Computed values

B$_{2}$PAs (I-42d), -0.8% uniaxial deformation along [001] by DD-RSH-CAM → computed smallest direct gap 1.873 eV
Pt$_{8}$Nb (I4/mmm) by DFT-r2SCAN → volume 15 Å³ per atom